Simulation summary

2H-MoS2 (P63/mmc) with Nb on 4.17% of the Mo sites (7.7×10²⁰ cm⁻³), bulk layered crystal, periodic array of neutral dopants, at the undoped r2SCAN+rVV10 lattice, site symmetry -6m2
functional: r²SCAN+rVV10
remark: not checked against measurements
average Nb nearest-neighbor distance: 2.443 Å
Nb offset from the regular lattice position: 0.00 Å
mean NN distance d_NN of the replaced atom (undoped host): 2.405 Å

Nb-doped ZnO (P63mc, 2.78% of Zn sites substituted, 1.2×10²¹ cm⁻³), periodic array of neutral dopants, at the undoped r2SCAN lattice, site symmetry m
functional: r²SCAN
remark: not checked against measurements; another form is close in energy, and other methods may prefer it
average Nb nearest-neighbor distance: 2.026 Å
smallest first-neighbour distance around niobium: 1.992 Å
largest first-shell Nb–neighbor separation: 2.108 Å
Nb offset from the regular lattice position: 0.29 Å
magnetic moment per impurity atom: 1.74 μB
mean NN distance d_NN of the replaced atom (undoped host): 1.973 Å